DFT results

amorphous SiO$_{2}$ surface with OSiMe3 and OH coverages of 2.1 and 2.1 nm⁻², respectively, etch step (*O)3Si(OH) + HF(g) + H2O(g) → (*O)3SiF + H2O(g) + H2O(g) (HF replacing OH, with H2O as the proton's relay), Si site, reactant r(Si-O) = 1.60, 1.61, 1.62, 1.65 Å, rupture of the 1.62 Å bond, A$_{cell}$ = 1.45 nm² by RPBE//r2SCAN+rVV10 (remark: not checked against measurements; one patch of a glass that a learned potential made; one site of one small amorphous model) -> total binding energy of the two coadsorbed reactants relative to the free molecules and surface (negative if bound) -0.55 eV, E(separated products) − E(separated reactants) 0.00 eV, reaction energy from separated reactants to separated products at the most favorable site found -0.35 eV, E(adsorbed products) − E(separated reactants) -0.26 eV, combined desorption energy of the two volatile products 0.26 eV
β-Si3N4(0001) with 6.0 NH2 and 6.0 NH per nm², etch step (*N)2(*NH)SiF + HF(g) + NH3(g) → (*N)2SiF2···*NH2 + NH3(g) (HF adding across the Si-N back bond (to *NH), with NH3 as the proton's relay), 1.50 nm² cell by r2SCAN+rVV10 (remark: not checked against measurements) -> total binding energy of the two co-adsorbed molecules before reaction (negative if bound) -1.28 eV, E$_{rxn}$, isolated reactants to isolated products 0.07 eV, reaction energy to the adsorbed products, referenced to the separated reactants, excluding desorption -0.39 eV, product desorption energy 0.46 eV
Si0.5Ge0.5(100)-(2×1), with one H on each dimer atom, etch step (*Si)GeF3 + HF(g) + H2O(g) → *SiH + GeF4(g) + H2O(g) (HF breaking the last Ge-Si back bond, with H2O as the proton's relay; once the site has reacted with 2 HF), at the Ge that starts bonded to F at 1.73, F at 1.75, F at 1.75 and Si at 2.39 Å, whose 2.39 Å bond breaks, 1.22 nm² cell by r2SCAN+rVV10 (remark: not checked against measurements; one random arrangement of the alloy) -> total binding energy of the two coadsorbed reactants relative to the free molecules and surface (negative if bound) -1.06 eV
Ge(111), with one H on each top Ge atom, etch step (*Ge)GeCl3 + HF(g) + H2O(g) → *GeH + GeCl3F(g) + H2O(g) (HF breaking the last Ge-Ge back bond, with H2O as the proton's relay), 1.25 nm² cell by RPBE//r2SCAN+rVV10 (remark: not checked against measurements) -> total binding energy of the two coadsorbed reactants relative to the free molecules and surface (negative if bound) -0.27 eV, E(separated products) − E(separated reactants) -0.01 eV, E(adsorbed products) − E(separated reactants) 0.23 eV, combined desorption energy of the two volatile products -0.24 eV